Computed values

When Ba2 La1 O6 Ta1 (space group R-3, rhombohedral) ((11-20) plane strained biaxially by -1%) is calculated with SevenNet-l3i5 (machine-learned potential), the volume per atom is 16.4 Å³ per atom.
When Ga1 Mg4 Pb1 (space group P4/mmm, tetragonal) is calculated with BEEF-vdW, the N(E) within ~0.4 eV of E_F is 0.349 states/eV per atom.
We ran DFT (r2SCAN) on Ta3Nb (space group Cmcm) and found that its longest Ta bond length in the first coordination shell is 2.878 Å.
When Au3 Ir1 (space group Pm-3m, cubic) is calculated with DFT (LDA), the lowest optical phonon frequency at Γ (imaginary shown as negative) is 108.8 cm⁻¹.
When Ag1 Pd1 Sr2 (space group P4/mmm, tetragonal) is calculated with DFT (PBEsol), the ΔE_f is -0.36 eV/atom.
We ran DFT (PBEsol) on Eu1 Ge2 Pd1 Ru1 (space group I-4m2, tetragonal) and found that its volume per atom is 18.0 Å³ per atom.
We ran OFR2 on ZrSnSe2Te2 (space group P-3m1) and found that its calculated VBM–CBM gap is 0.00 eV.
When Al3 B1 N1 P3 (space group Cm, monoclinic) ((010) plane strained biaxially by -2%) is calculated with DFT (r2SCAN), the median ħω of optical transitions is 5.435 eV, the energy relative to the unstrained structure is 10.68 meV atom⁻¹ and the mean in-plane normal stress in the tension-positive convention is -5.518 GPa.
When Ag2 Al1 Cu1 (space group P4/mmm, tetragonal) is calculated with EAM (force field), the lowest optical phonon frequency at Γ (imaginary shown as negative) is 108.2 cm⁻¹.
We ran PET-OMat-S (machine-learned potential) on Au1 Mg2 Sc2 (space group I4/mmm, tetragonal) and found that its volume per atom is 21.9 Å³ per atom.
When Al1 Cu6 Ga1 Sr4 (space group Fmm2, orthorhombic) (same cell size and shape as Sr4Au6AlGa) is calculated with DFT (LDA), the calculated VBM–CBM gap is 0.00 eV.
When Al7 As3 N2 P2 (space group Cm, monoclinic) (same cell size and shape as Ga7N2P2As3) is calculated with hybrid DFT (HSE06), the ⟨d_NN⟩ is 2.196 Å and the Al-site bond distance averaged over the first neighbor shell is 2.247 Å.
When F5 H1 Hf1 K2 (space group Amm2, orthorhombic) is calculated with DFT (r2SCAN), the median ħω of optical transitions is 12.20 eV.
We ran MACE-MPA-0 (machine-learned potential) on Ag2 Co1 Ni3 (space group P3m1, trigonal) and found that its lowest optical phonon frequency at Γ (imaginary shown as negative) is 42.27 cm⁻¹.
When Cr3 Hf2 N6 Nb1 (space group P3m1, trigonal) is calculated with TASK, the N(E) within ~0.4 eV of E_F is 0.278 states/eV per atom, the DOS spin polarization near E_F is 14.72 % and the largest single-site spin moment (m_max) is 3.056 μB.
When Pd5Bi (space group Cmme) is calculated with r²SCAN-L, the N(E) within ~0.4 eV of E_F is 0.761 states/eV per atom.